formula	symmetry	case	method	remark	result
blue gold (AuIn2)	-	-	DFT (r2SCAN)	without LO-TO splitting	highest phonon wavenumber at q = 0 (without LO–TO splitting) 119 cm-1
In4MgO8Zn	R3m, No. 160	-	PBEsol+U	-	calculated band gap 1.2 eV
AlGa4Sr	P6/mmm, No. 191	-	DFT-PBEsol	-	V/N 20 Å³/atom
Ag2GdSi2	I4/mmm, No. 139	-	hybrid DFT (HSE06)	-	electronic density of states near the Fermi level (within about 0.4 eV) 0.194 states/eV per atom; highest Gamma-point phonon wavenumber of the calculated cell 476.6 cm-1; maximum local spin moment 7.117 Bohr magnetons
AsCuK5Sb	R3m, No. 160	-	DFT-PBEsol	doubtful	orientationally averaged electronic relative permittivity εr,∞ 6.608; n_avg (long-wavelength limit, mean over directions) 2.571
B6Sc2Ti	P6/mmm, No. 191	-	DFT-PBEsol	-	electronic density of states near the Fermi level (within about 0.2 eV) 0.269 states/eV per atom; Hill shear modulus 226.4 GPa; aggregate Young's modulus Y (VRH) 505.5 GPa; c11 568.0 GPa; c12 51.00 GPa; c13 86.31 GPa
Si2Ti2V	P4/mbm, No. 127	+1% uniaxial strain along [110], other dimensions held	hybrid DFT (HSE06)	without LO-TO splitting	highest phonon wavenumber at q = 0 (without LO–TO splitting) 500 cm-1
Cd3Ga3Sb3SeS2	Cm	-	DFT-PBEsol	doubtful: it relaxed to a cell whose proportions differ from the given one's by over 8%	Hill shear modulus 24.12 GPa; aggregate Young's modulus Y (VRH) 62.91 GPa; highest Gamma-point phonon wavenumber of the calculated cell 299.7 cm-1; mixing enthalpy with respect to R3m CdGaSbSe and R3m CdGaSbS -0.287 meV atom⁻¹; polycrystalline Poisson's ratio ν (Hill average) 0.304; longitudinal wave velocity of the polycrystalline aggregate 3.995 km/s
Ga5P3Sb2	R3m, No. 160	-0.8% uniaxial strain along [11-20]	DFT (r2SCAN)	without LO-TO splitting	highest phonon wavenumber at q = 0 (without LO–TO splitting) 366 cm-1
HfN2Zn	P3m1, No. 156	+4.5% uniaxial strain along [0001]	rMS-RPBEl	-	strain energy 24.44 meV atom⁻¹; uniaxial stress (tension positive) 13.83 GPa
RuPt2	P-3m1	-	DFT (LDA)	-	electronic density of states near the Fermi level (within about 0.2 eV) 1.217 states/eV per atom; Fermi-surface average of vF 4.269 10⁵ m/s
Mg2Pb3S4Se	R3m, No. 160	-	DFT-PBEsol	-	directionally averaged hole effective mass (harmonic mean) 0.759 m₀